We ran r2SCAN meta-GGA on substitutional Mg on the Co site at the coincidence-site interface of Si-terminated CoSi₂(111) and N-terminated WC-structured TaN(0001) (substituting for Co 0.8 Å from the interface plane, one solute atom per 0.86 nm², matched at 7:12 surface cells, rotated by 10.9°, TaN strained by -2.2% and -2.2%) (remark: not checked against measurements; an idealized interface, with no sites tried inside the TaN; may depend strongly on the coverage; a lower structure may exist; the clean interface may be only metastable; the solute relaxes over 1 Å off that site) and found that its segregation energy from its most stable form, off the lattice sites beside an empty Co site, in bulk CoSi2 (negative if bound) is -3.07 eV.
We ran HISS on La on Al's site near the interface of amorphous Al2O3 on amorphous InGa3Zn2O8 (0.4 Å into the amorphous InGa3Zn2O8 from interface 1, at a site bonded to 5 O, Fermi level at the VBM of amorphous InGa3Zn2O8, against double hcp La and fcc Al) (remark: one site in one model; includes a wider rearrangement of the stack; not converged with the cell's size; a hybrid's energy for a metal is a doubtful reference; not checked against measurements) and found that its formation energy (charge +2) is -3.08 eV.